According to r2SCAN+rVV10, wurtz-stannite Cu2CdSiS4 has a shear modulus of 30 GPa and a Young's modulus of 81 GPa. At the r2SCAN+rVV10 level, monoclinic Mg4Cd10SnTe16 (Cm) shows a net magnetic moment of 0.00 μB per atom. At the r2SCAN level, rhombohedral Sc16Hf15WN32 (R-3m) shows a bulk modulus of 246 GPa. At the r2SCAN+rVV10 level, ThZnSbN (P4/nmm) shows a density of 8.63 g/cm³, an energy above competing phases of -74 meV/atom and a cohesive energy of 5.10 eV/atom. At the r2SCAN level, the (211) surface of tetragonal Ni5Pt4 (I4/mmm) shows a surface energy of 2.05 J/m². At the HSE06 level, tetragonal CuZn2GaS4 (I-42m) shows a formation energy of -0.85 eV per atom. According to r2SCAN, CoReN2 (Pmm2) has a formation energy of -0.03 eV per atom. According to r2SCAN, TiPt6Sn (P4/mmm) has a density of 17.68 g/cm³, an energy above competing phases of -3 meV/atom, a cohesive energy of 5.92 eV/atom and a states at Fermi level of 0.30 per eV per atom. At the HSE06 level, cubic Tl2AgAlF6 (Fm-3m) shows a calculated band gap of 5.02 eV. According to r2SCAN, monoclinic NaInGe2N4 (Pc) has a formation energy of -0.26 eV per atom. At the r2SCAN level, orthorhombic Sr2PbO4 (Pbam) shows a density of 6.75 g/cm³, an energy above competing phases of -41 meV/atom and a cohesive energy of 4.81 eV/atom. According to r2SCAN, Hf3Zr2Si4 (P41212) has a formation energy of -0.92 eV per atom. According to r2SCAN+rVV10, tetragonal AgGaTe2 (P-4m2) has a shear modulus of 16 GPa and a Young's modulus of 44 GPa. According to r2SCAN+rVV10, orthorhombic K2NaAlAs2 (Ibam) has a shear modulus of 17 GPa and a Young's modulus of 42 GPa. At the r2SCAN+rVV10 level, cubic ordered Hg0.25Zn0.75Se (P-43m) shows a formation energy of -0.66 eV per atom. According to r2SCAN+D4, trigonal Y6AuTe5 (P-3m1) has a volume of 28.6 Å³ per atom. According to r2SCAN, cubic Sc6MgIn (Fm-3m) has a density of 3.58 g/cm³, a cohesive energy of 3.69 eV/atom and a states at Fermi level of 0.803 per eV per atom. At the r2SCAN level, the (0001) surface of rhombohedral Na2PtAl2 (R-3m) shows a surface energy of 0.24 J/m². At the r2SCAN+rVV10 level, tetragonal BiAlO3 (I4/m) shows a shear modulus of 64 GPa and a Young's modulus of 156 GPa. According to r2SCAN+rVV10, CsTeO2F (Cm) has a density of 5.07 g/cm³, an energy above competing phases of 61 meV/atom and a cohesive energy of 3.77 eV/atom. According to r2SCAN+rVV10, monoclinic Rb12K12AgO6Cl11 (C2) has a shear modulus of 6 GPa and a Young's modulus of 17 GPa. At the r2SCAN level, the (0001) surface of hexagonal CsLaAu2Sb2 (P63/mmc) shows a surface energy of 0.33 J/m². According to PBEsol, a neutral vacancy on the gallium sublattice (VGa) in cubic Sc8Ag4Ga3Sn (Pm-3m) (Ga-rich) has a formation energy of 2.65 eV. At the a learned potential, on a structure that the potential relaxed and DFT didn't level, monoclinic Y7BeIr16O48 (Cm) shows a volume by a learned potential, on a structure that it relaxed and DFT didn't of 12.14 Å³ per atom, a formation energy by a learned potential, on a structure that it relaxed and DFT didn't of -1.534 eV per atom and an energy above rivals by a learned potential, on a structure that it relaxed and DFT didn't of 142 meV per atom. According to r2SCAN+rVV10, the (010) surface of SiSF2 (Amm2) has an ionization potential of 7.76 eV. At the HSE06 level, KTlTiO3 (P21/m) shows a calculated least direct gap of 2.67 eV and a calculated band gap with spin-orbit coupling of 2.42 eV. At the HSE06 level, Cs3Ba(PO4)Te (Pmc21) shows a net magnetic moment of 0.00 μB per atom. At the r2SCAN+rVV10 level, monoclinic Ca3IrC4 (C2/m) (spin-unpolarized) shows a formation energy of -0.28 eV per atom. At the r2SCAN level, a neutral vacancy on the titanium sublattice (VTi) in orthorhombic Mg22Ti6O27 (Cmmm) (Ti-rich) shows a formation energy of 0.57 eV. According to the study of doping limits (r2SCAN+rVV10, against HSE06's band edges), tetragonal TlInSe2 (I4/mcm) has a n-type doping limit below the conduction-band bottom of -0.22 eV. At the r2SCAN level, rhombohedral TmHfN2 (R-3m) shows a shear modulus of 177 GPa and a Young's modulus of 424 GPa. At the r2SCAN level, the (100) surface of monoclinic Cd30SnSe21S11 (Cm) (remark: may be polar) shows a surface energy of 0.42 J/m².